Calculated properties

Compound  Symmetry  System  observed  Functional  Remark  Result
the reaction CH2CHC* → CHCHC* + H* on Co(0001)  -  -  -  RPBE//rev-vdW-DF2  not checked against measurements  reaction energy E_rxn, non-interacting separate adsorbates 0.05 eV
diffusion of the As interstitial or interstitialcy along the Σ5 (210)[001] symmetric tilt grain boundary in diamond-cubic Si  -  charge 0  -  DFT-r2SCAN  not checked against measurements  segregation energy relative to the same defect in bulk Si (negative = favorable) -1.77 eV
indium gallium zinc oxide  P2/m, no. 10  Co-on-Ga substitution, Ga and Zn ordered in rows, charge +1, spin 3/2, about Cs symmetry, nucleus: Co with 5 O at 1.84 to 1.96 Å, part of the defect and with the most spin  -  PBEsol on HSE06 geometries  not checked against measurements; the ground state is unsure; the sign means little, as η is near 1  ⁵⁹Co nuclear quadrupole coupling constant 85.6 MHz
monoclinic gallia  -  Sn-on-Ga substitution, on the 4i site with 6 O neighbours at a mean 2.00 Å  Ga2O3 (β, C2/m): defect level below the conduction band = 10 meV (for Sn, donor, activation energy)  r2SCAN with HSE06 band edges + a hydrogenic model with r2SCAN's band mass  the host's gap may be too narrow; this method missed its lab check  (+1/0) donor level above the valence band 4.17 eV; donor ionization energy (+1/0) 0.03 eV
SiF2-Si + OH⁻ reaction in water (Si–Si cleavage, (100)-like edge of the H-capped Si10 cage)  -  3 further explicit waters, etchant at 1 mol/L, associative path  -  r2SCAN-D4/SMD//B3LYP-D4  this method missed its lab check; the change with temperature is unreliable; rough, as its top isn't a saddle  per-bond log10 TST rate (rate in s⁻¹) for 1 M etchant at T = 80 °C 5.5
Zr2Rh  I4/mcm, no. 140  r2SCAN structure  -  r2SCAN + SOC + Boltzmann transport with a constant mean free path  the same calculation in r2SCAN missed its lab check; the lattice has imaginary phonons at 295 K in one or more functionals  initial slope dρ_H/dB of the ordinary Hall resistivity for B ∥ a at 295 K (negative if electron-like) 1.04 ×10⁻¹⁰ m³/C; low-field ordinary RH (295 K, H ∥ c) -1.42 ×10⁻¹⁰ m³/C; low-field ordinary Hall constant at 295 K, averaged over field directions (positive if hole-like) 0.221 ×10⁻¹⁰ m³/C
gaseous NiO2⁺  -  doublet, cation of: nickel dioxide  -  ωB97X-D3(BJ)  -  mode 1 harmonic frequency (4 modes sorted low to high) 117 cm⁻¹; mode 2 harmonic frequency (4 modes sorted low to high) 118 cm⁻¹; mode 3 harmonic frequency (4 modes sorted low to high) 372 cm⁻¹; mode 4 harmonic frequency (4 modes sorted low to high) 579 cm⁻¹
rhombohedral barium titanium oxide  R3m, no. 160  La-on-Ti substitution  -  r2SCAN with HSE06 band edges + a polaron self-interaction correction  this method missed its lab check on levels  zero-phonon line (ZPL) for electron capture at q = 0 3.41 eV; reorganisation energy λ for electron capture by a centre of charge 0 1.18 eV; average phonon energy for electron capture in charge state 0 52 meV; HR factor S, lower limit (e⁻ capture, charge state 0) 22.6; classical nonradiative multiphonon (NMP) barrier for electron capture in charge state 0 1.06 eV; emission bandwidth at 300 K for electron capture by a center of charge 0 0.67 eV